Simulation summary

Calculations on single Cs atom on freestanding 1H-phase MoTe2 monolayer with two Te vacancies on opposite faces at nearest sites (at its landing site) with r2SCAN+rVV10 yield a q_Bader(Cs) of 0.84 e, a Hirshfeld spin moment of Cs of 0.00 μ_B, a total magnetic moment of 1 μ_B, a shortest cesium–tellurium distance of 3.95 Å and a shortest cesium–molybdenum distance of 4.15 Å.